Formula  Space group  Case  Theory  Remark  Result
ZrCoBC  -  (100) film, ca. 10 Å thick, in the ordered crystal's own setting, outermost Co sites occupied by Fe  DFT (PBEsol)  -  DOS near E$_F$ (about ±0.2 eV) 0.553 states/eV per atom; spin polarization P close to the Fermi level -36.41 %; largest atomic spin magnetic moment 1.952 Bohr magnetons
Ti$_5$In$_6$  #71  (001) surface, film thickness 6.6 Å  HSE06 hybrid DFT  -  DOS near E$_F$ (about ±0.2 eV) 0.849 states/eV per atom
VWPd$_4$  #123  (110) surface, film thickness 7.7 Å  r2SCAN meta-GGA  -  DOS near E$_F$ (about ±0.2 eV) 0.919 states/eV per atom
PdGeSe$_4$  #10  -  r²SCAN+D3(BJ)  -  DOS near E$_F$ (about ±0.2 eV) 0.125 states/eV per atom
Ti$_2$ZnAl$_3$  #65  (100) surface, film thickness 3.8 Å  vdW-DF3-opt1  -  DOS near E$_F$ (about ±0.2 eV) 1.300 states/eV per atom
NiGe  -  (10-10) film, about 10 Å thick, with Pd for the outermost Ni  r2SCAN meta-GGA  -  DOS near E$_F$ (about ±0.2 eV) 0.526 states/eV per atom
Ca$_3$Ag$_2$Zn  #123  (101) surface, film thickness 3.4 Å  r²SCAN+SOC  doubtful  DOS near E$_F$ (about ±0.2 eV) 0.850 states/eV per atom
TiV$_5$  #65  (100) surface, film thickness 10.8 Å  DFT (PBEsol)  -  DOS near E$_F$ (about ±0.2 eV) 1.657 states/eV per atom